DFT results

HSE06-D3(BJ)//r²SCAN+rVV10 predicts that bis(ethylcyclopentadienyl)ruthenium adsorbed on a full inhibitor layer of (dimethylamino)trimethylsilane (bound by SiMe3(NMe2) + H* → SiC3H9* + C2H7N; 0.7 per nm²) on SiOCH model surface of methylated a-SiO2 (2.8 Si-CH3/nm², 1.4 OH/nm²) (1.45 nm² cell) (remark: not checked against measurements; one patch of a glass that a learned potential made; the slab may have a lower form) has a molecular adsorption energy (negative if bound) of -0.82 eV.
LC-ωPBE-D3(BJ)/SMD//B3LYP-D4 predicts that the wet chemical oxidation of the Si-Si bond of Si(SiH3)2F-SiH3 (Si cluster model) with aqueous H2O2 (3 further explicit waters, etchant at 1 mol/L, multistep oxidation) (remark: this method missed its lab check; the change with temperature is unreliable) has a log10 of the pseudo-first-order Eyring rate constant per bond in s⁻¹ at 80 °C and 1 mol/L etchant of -1.7.
r2SCAN gives one excess Ni atom in hydrogenated a-SiN at 20 at.% H (charge +1, mean over cells) (remark: the glass is a bond-switching model) a Bader charge of nickel (Ni) at the beginning of the diffusion hop of 0.63 e, a total magnetic moment in the initial state of migration of 1 μB, a distance from Ni to its nearest atom at the start of migration of 1.78 Å and a deformation energy of the glass, initial site of the hop of 0.79 eV.
LAK on r²SCAN geometries predicts that an O atom (bonded to 1 Ga and 3 Zn; 3.12 Å from the defect) at interstitial H (charge +1; as a hydroxyl; nearest metals Zn at 2.5 Å, Zn at 2.7 Å, Zn at 2.8 Å, Ga at 2.8 Å and Ga at 3.1 Å) in non-crystalline Ga-Zn oxide of metal composition Ga:Zn = 1:2 (remark: such values missed their lab check; a learned potential made the glass; includes a lasting rearrangement of the glass) has a ¹⁷O quadrupole coupling C_Q (eQV_zz/h) of -3.14 MHz.
LDA predicts that anatase-type TiO2 containing 1 oxygen vacancy and 1 Ti-site Be for every 16 formula units (lowest arrangement found, stress-free) (remark: the same calculation in r2SCAN+rVV10 missed its lab check; the rutile cell is partly reconstructed; the rutile cell can't hold a distortion that may lower it; these methods wrongly put other TiO2 phases below rutile) has a total energy with respect to the rutile phase of 4.0 meV per formula unit.
rev-vdW-DF2//r²SCAN+rVV10 gives tetrakis(dimethylamido)hafnium adsorbed on a full inhibitor layer of methanesulfonic acid (bound by MeSO3H + NH2* → CH3SO3* + NH3; 3.4 per nm²), less one molecule per cell, on amorphous Si3N4 with 4.3 NH2 and 4.3 NH per nm² (1.16 nm² cell) (remark: not checked against measurements; one patch of a glass that a learned potential made; the slab has a lower form) a molecular adsorption energy (negative if bound) of -0.84 eV.
transition-state theory on ωB97M-V//PBE0-D3(BJ) predicts that the gas-phase reaction B(OEt)3 + HF → BF(OEt)2 + EtOH (remark: not checked against measurements; the barrier from the reactants' complex may be much higher) has a common logarithm of the pseudo-unimolecular rate constant in s⁻¹ at 200 °C with the co-reactant at 100 Pa of -4.6, a common logarithm of the pseudo-unimolecular rate constant in s⁻¹ at 300 °C with the co-reactant at 100 Pa of -3.4 and a common logarithm of the pseudo-unimolecular rate constant in s⁻¹ at 400 °C with the co-reactant at 100 Pa of -2.4.
HSE06 gives an O vacancy with 2 La in place of Zr and Hf beside it near the interface of orthorhombic Hf0.5Zr0.5O2(100) on amorphous SiO2 (0.7 Å into the orthorhombic Hf0.5Zr0.5O2 from interface 1) (remark: one site in one model; shallow levels aren't counted) a stable charge across the gap of orthorhombic Hf0.5Zr0.5O2 of 0.00 e.
LDA on rescaled PBEsol geometries predicts that the (5 -1 1) surface plane of Al1 Ni1 in Pm-3m, no. 221 (unreconstructed, vicinal to Al-ended (100), third lowest-energy edge termination in PBEsol at midway chemical potentials, whose least coordinated atom is Al with 4 neighbours, with 1 more Al atom per period than the crystal and its terraces would have) (remark: not checked against measurements) has a specific surface energy (chemical potentials midway between the pure elements' limits) of 2.64 J/m2.
transition-state theory on r²SCAN+rVV10 (no better than guessing on published processes) predicts that the initial uptake of tricarbonyl(2,3-dimethylbutadiene)ruthenium after the inhibitor trimethoxy(propyl)silane (100 Pa; a layer with a one-molecule gap in each cell wherever it stays) on bare Ru(0001) vs. methylated a-SiO2 as a SiOCH model (2.8 nm⁻² Si-CH3, 1.4 nm⁻² OH) (precursor at 10 Pa) (remark: this method missed its lab check on sticking probabilities; first steps on ideal surfaces, not a film's selectivity; one patch of a glass that a learned potential made; the slab may have a lower form; this approach missed its lab check on selectivity; uptake on Ru(0001) is rough; uptake on SiOCH may be too low) has a log10 of the Ru(0001)/SiOCH uptake rate ratio at 150 °C of 13.3.
r2SCAN gives an O atom (bonded to 3 In; 3.86 Å from the defect) at an O vacancy (charge 0; the missing O was bonded to 3 In; nearest metals In at 1.9 Å, In at 2.4 Å, In at 3.1 Å, In at 3.7 Å and In at 3.8 Å) in amorphous In2O3 (a-In2O3) (remark: such values missed their lab check; a learned potential made the glass; the structure isn't a minimum in HSE06; it may ionize in a larger cell; includes a lasting rearrangement of the glass) a ¹⁷O quadrupole coupling C_Q (eQV_zz/h) of 3.83 MHz and an electric field gradient asymmetry parameter of 0.34.
r²SCAN+rVV10 gives the etch step *MoF3 + *F → MoF4(g) (the Mo is an adatom, and takes F from the terrace) on Mo(110) + 8.0 F nm⁻² (terrace) (1.12 nm² cell) (remark: not checked against measurements; the open-shell product is less sure) a highest overall barrier between any state and a later state, with the desorption step counted of 4.07 eV.
r2SCAN predicts that an In atom (bonded to 4 O; 3.79 Å from the defect) at interstitial H (charge +1; as a hydroxyl; nearest metals In at 2.6 Å, In at 2.6 Å, In at 3.0 Å, Ga at 3.2 Å and In at 3.8 Å) in amorphous mixed oxide of indium, gallium and zinc in the atomic proportions 3:1:1 (remark: such values missed their lab check, which had only other elements; a learned potential made the glass) has a C_Q(¹¹⁵In) of 201 MHz and an electric field gradient asymmetry parameter of 0.56.
r²SCAN+rVV10 gives Dy-doped polar orthorhombic ZrO2 (Pca2₁) with Dy on 18.8% of cation sites and charge-compensating vacancies on 4.69% of O sites (stress-free, one quasi-random Zr26Dy6O61 cell) (remark: the polar phase is strongly distorted; a more distorted form of the stress-free polar phase is lower) an average transverse effective charge Z*T of Dy of 3.95 e, an average transverse effective charge Z*T of Zr of 5.30 e and an average transverse effective charge Z*T of O of -2.65 e.
r2SCAN gives ZnO (P63mc) with Nb on 2.08% of the Zn sites (8.8×10²⁰ cm⁻³) (periodic array of neutral dopants, at the undoped r2SCAN lattice, site symmetry m, no spin-orbit coupling) (remark: not checked against measurements; another form is close in energy, and other methods may prefer it; one dopant per cell can't show mixed charge states) a number of free electrons donated by each dopant atom of 2.
harmonic transition-state theory on optB88-vdW//rev-vdW-DF2 predicts that the reaction Al(N(CH3)2)(Me-amd)* → Al(N(CH3)2)* + Me-amd* on Al-terminated RuAl(100) (Me-amd: N,N'-dimethylacetamidinate) (remark: the same calculation in rev-vdW-DF2 missed its lab check on barriers) has a base-10 logarithm of the forward reaction rate constant in s⁻¹ at 200 °C of 9.8, a base-10 logarithm of the forward reaction rate constant in s⁻¹ at 300 °C of 10.5, a base-10 logarithm of the forward reaction rate constant in s⁻¹ at 400 °C of 11.0 and a lg(k_rev/s⁻¹) at 300 °C, site-normalised, unit coverages of 7.6.